Calculated properties

* AlN(0001) carrying 3 F per 4 outermost Al, recoil ejection of AlF2 from the surface, kick along the outward normal to the group AlF2 as a whole with ligands that it shared with its neighbours, which has 3 Al-N and 2 F-Al bonds to the surface and whose Al lies 1.69 Å below the highest atom, 1.00 nm² cell at 0 K, one trajectory after a recoil of 18.94 eV: r2SCAN molecular dynamics outward normal displacement Δz of AlF2 at 7.31 fs 0.53 Å, outward normal displacement Δz of AlF2 at 15.2 fs 1.04 Å, outward normal displacement Δz of AlF2 at 23.63 fs 1.51 Å, outward normal displacement Δz of AlF2 at 35.3 fs 2.07 Å, outward normal displacement Δz of AlF2 at 47.17 fs 2.56 Å, outward normal displacement Δz of AlF2 at 60.28 fs 3.02 Å